compound  case  method  result
hydroxylated monoclinic HfO2(-111), with 2.3 terminal OH, 2.3 bridging OH and 2.3 H2O per nm²  recoil ejection of H from the surface, PKA: outermost H with 1 H–O bond to the surface, E_PKA = 5.961 eV, direction: outward normal, cell: 1.31 nm², temperature: 0 K, one trajectory  r²SCAN molecular dynamics  displacement of H along the outward surface normal after 1.68 fs 0.53 Å; displacement of H along the outward surface normal after 3.88 fs 1.03 Å; displacement of H along the outward surface normal after 7.79 fs 1.51 Å; displacement of H along the outward surface normal after 14.72 fs 2.01 Å; displacement of H along the outward surface normal after 22.02 fs 2.52 Å; displacement of H along the outward surface normal after 29.37 fs 3.03 Å
H-covered Si(111) (one H on each first-layer Si) after incorporating 1.7 HCl units per nm² of surface  recoil ejection of H from the surface, PKA: outermost H with 1 H–Si bond to the surface, E_PKA = 4.131 eV, direction: outward normal, cell: 1.15 nm², temperature: 0 K, one trajectory  r²SCAN molecular dynamics  displacement of H along the outward surface normal after 1.98 fs 0.54 Å; displacement of H along the outward surface normal after 4.34 fs 1.06 Å; displacement of H along the outward surface normal after 7.51 fs 1.55 Å; displacement of H along the outward surface normal after 11.71 fs 2.00 Å; displacement of H along the outward surface normal after 18.8 fs 2.54 Å